Compound  Space group  System  Method  Remark  Result
V₈Mo (100) surface  I4/mmm  13.4 Å thin film  MACE-MPA-0 (machine-learned potential)  -  surface formation energy 2.8 J/m^2
Ta₂MoGa₂ (100) surface  P4/mbm  13.4 Å thin film  PBEsol  -  density of states N(E) averaged over approximately E_F ± 0.2 eV 0.598 states/eV per atom
Y3Ni2Si2  Immm  (010) surface, 6.1 Å film  optPBE-vdW  -  density of states N(E) averaged over approximately E_F ± 0.2 eV 1.105 states/eV per atom
Sr₂PtZn₇  C222  -  TM  doubtful  density of states N(E) averaged over approximately E_F ± 0.4 eV 0.455 states/eV per atom